First-principles data

trigonal Ca1 O3 Sr2 (P-3m1, No. 164), ε_biax = +0.5% in the (0001) plane | M06 | computed smallest direct gap: 5.804 eV
ZB InP, uniaxial strain ∥ [110]: +2.4% | WC | computed smallest direct gap: 0.322 eV [observed: unstrained InP (F-43m): band gap 1.34 eV (298 K)]